First-principles data

Calculations on Cd substituting for Zr (Cd(Zr)) in WC-type zirconium monotelluride (1-in-18 replacement) with HSE06 hybrid DFT yield a density of states within about 0.4 eV of the Fermi level of 0.222 states/eV per atom.
With v2-sregTM, we obtain for orthorhombic MoNb5 (space group Cmmm) a density of states within about 0.4 eV of the Fermi level of 1.199 states/eV per atom.